Simulation summary

1. zinc-blende BAs, diffusion of interstitial C, net charge 0, unpaired electrons: 2: r2SCAN (remark: If the spin changes on the way, to 0 unpaired electrons, the barrier in r2SCAN could be as low as 0.84 eV; If the spin changes on the way, to 0 unpaired electrons, the barrier in HSE06 could be as low as 0.78 eV; this method missed its lab check) ΔE_m for three-dimensional migration 1.03 eV
2. fcc Al (Fm3̄m), Mg–vacancy pair moving on the Al sublattice: r2SCAN ΔE_m for 3D migration 0.71 eV, energy of the highest saddle point for an impurity jump 0.61 eV, activation energy for diffusion 1.48 eV, vacancy formation energy 0.79 eV, impurity-vacancy binding energy (positive for attraction) 0.02 eV [lab value: Al (Fm-3m): activation energy of diffusion = 28.6 kcal/mol (for Mg)]
3. Nb2Te3 (C2/m), Te migration by the interstitial mechanism, path: the easiest: r2SCAN+rVV10 on a learned potential's paths migration barrier 0.17 eV
4. rutile TiO₂ (P4₂/mnm), diffusion of interstitial Ga, triply positive: r2SCAN energy barrier for migration along [0 0 1] 0.17 eV, upper limit on E_mig for 3D diffusion 1.23 eV
5. brannerite-type MgV₂O₆, migration of the Mg vacancy, ion charge: 2, path: the easiest: r2SCAN on a learned potential's paths migration barrier 1.06 eV
6. 3C-SiC, S–vacancy pair moving on the Si sublattice, net charge 0, unpaired electrons: 2: CCSD(T) embedded in RPA+ (remark: HSE06's own value at that k-point differs by 0.31 eV from that with the cell's usual sampling, so the defect's levels disperse or its state differs; The program warned of lost_moment; The region's orbitals weren't clearly set apart from the rest in both structures, so the two regions may not be alike; this method missed its lab check) ΔE_m for three-dimensional migration 4.84 eV
7. bixbyite Sc₂O₃, migration of the O vacancy, ion charge: -2, path: the easiest: r2SCAN on a learned potential's paths migration barrier 0.97 eV
8. RbS₃ (P2₁/c), migration of the Rb vacancy, ion charge: 1, path: the easiest: r2SCAN+rVV10 on a learned potential's paths migration barrier 0.43 eV
9. wurtzite ZnO, migration of the Zn vacancy, doubly negative: CCSD(T) embedded in RPA+ (remark: not checked against measurements) barrier height for a single migration step of 3.21 Å (shortest jump length) 1.13 eV
10. monoclinic ZrO₂, Mg–vacancy pair moving on the Zr sublattice, net charge -6: HSE06 (remark: The guest and the vacancy have formal charges of one sign, so they may repel, and be kept together only by the definition; this method missed its lab check) migration energy barrier in the [0 0 1] direction 2.01 eV
11. fluorite-type BaF₂, migration of the F vacancy, singly positive: RPA+ on r2SCAN's orbitals barrier height for a single migration step of 3.10 Å (shortest jump length) 0.39 eV
12. LaAlO3, Ag migration by the interstitial mechanism, rhombohedral, charge +1: RPA+ on HSE06's orbitals (remark: this method missed its lab check) ΔE_m for three-dimensional migration 1.39 eV
13. monoclinic HfO₂, diffusion of interstitial Co, net charge 0, unpaired electrons: 1: RPA+ on r2SCAN's orbitals (remark: this method missed its lab check) diffusion barrier in the (1 0 0) plane 2.21 eV
14. zinc-blende GaAs (F4̄3m), diffusion of interstitial Ru, net charge 0, unpaired electrons: 2: r2SCAN (remark: The search reached its limit of time before it had tried every likely hop, so a lower path is likelier than usual) ΔE_m for 3D migration 0.88 eV
15. delafossite CuScO₂ (R3̄m), diffusion of interstitial Cu, ion charge: 1, path: the easiest: HSE06 on a learned potential's paths migration barrier 0.26 eV
16. rutile SnO₂ (P4₂/mnm), diffusion of interstitial Au, triply positive: HSE06 energy barrier for migration along [0 0 1] 0.93 eV
17. wurtzite BeO, diffusion of interstitial Be, ion charge: 2, path: the easiest: HSE06 on a learned potential's paths migration barrier 0.33 eV
18. diamond-cubic Ge, diffusion of interstitial vanadium, doubly positive, unpaired electrons: 3: HSE06 ΔE_m for three-dimensional migration 1.08 eV
19. hexagonal BN, P–vacancy pair moving on the N sublattice, singly positive: r2SCAN (remark: this method missed its lab check) diffusion barrier in the (0 0 1) plane 5.20 eV
20. La2O3 (P-3m1), P migration by the interstitial mechanism, hexagonal, charge +5: HSE06 (remark: The lowest form's or the saddle's largest moves, in the smaller cell and then in HSE06, add up to over 0.8 Å, so HSE06's value is less sure) migration energy in the (0 0 1) plane 2.56 eV
21. ordered zinc-blende InGaAs₂ (P4̄m2), S–vacancy pair moving on the As sublattice, doubly positive: r2SCAN (remark: The search reached its limit of time before it had tried every likely hop, so a lower path is likelier than usual; The guest and the vacancy have formal charges of one sign, so they may repel, and be kept together only by the definition) energy barrier for migration along [0 1 0] 2.32 eV, energy of the highest saddle point for an impurity jump 2.31 eV, E_m in the (0 0 1) plane (upper bound) 2.43 eV, upper limit on E_mig for 3D diffusion 2.54 eV
22. Sr₂RuO₅ (Pnma), migration of the Sr vacancy, ion charge: 2, path: the easiest: r2SCAN on a learned potential's paths migration barrier 1.24 eV
23. SiO2 (P3221), P migration by the interstitial mechanism, α-quartz, charge +1: r2SCAN (remark: The lowest form's or the saddle's largest moves, in the smaller cell and then in HSE06, add up to over 0.8 Å, so HSE06's value is less sure) energy barrier for migration along [0 0 1] 0.98 eV, upper limit on E_mig for 3D diffusion 1.11 eV
24. In2O3, B migration by the vacancy mechanism, bixbyite, on In's site, paired with a vacancy of In, charge -3: r2SCAN (remark: this method missed its lab check) ΔE_m for three-dimensional migration 2.27 eV
25. ordered crystalline InGaZnO₄ (P2/m), diffusion of interstitial Ge, doubly positive: HSE06 energy barrier for migration along [0 1 0] 1.63 eV
26. Al2O3 (R-3c), Be migration by the vacancy mechanism, corundum, on Al's site, paired with a vacancy of Al, charge -4: r2SCAN (remark: The guest and the vacancy have formal charges of one sign, so they may repel, and be kept together only by the definition) migration energy in the (0 0 1) plane 2.14 eV, energy of the highest saddle point for an impurity jump 1.08 eV, upper limit on E_mig for 3D diffusion 2.30 eV
27. wurtzite GaN, Zn–vacancy pair moving on the Ga sublattice, net charge -4: r2SCAN (remark: The guest and the vacancy have formal charges of one sign, so they may repel, and be kept together only by the definition; this method missed its lab check) diffusion barrier in the (0 0 1) plane 2.21 eV
28. diamond-cubic C (Fd3̄m), diffusion of interstitial H, singly negative: r2SCAN ΔE_m for 3D migration 2.48 eV
29. garnet Y₃Al₅O₁₂ (Ia3̄d), C–vacancy pair moving on the O sublattice, net charge 0: HSE06 ΔE_m for 3D migration 2.87 eV
30. α-quartz GeO₂, diffusion of interstitial Ni, doubly positive, unpaired electrons: 2: r2SCAN (remark: this method missed its lab check) migration energy barrier in the [0 0 1] direction 0.16 eV
31. TlIn5S6 (P21/m), S migration by the interstitial mechanism, path: the easiest: HSE06 on a learned potential's paths migration barrier 1.54 eV
32. bulk 2H-MoS₂ (P6₃/mmc), diffusion of interstitial Ca, doubly positive: r2SCAN (remark: r2SCAN's barrier changed by -0.28 eV from the smaller supercell to the larger, so it may not be converged in the cell's size) migration energy in the (0 0 1) plane 1.51 eV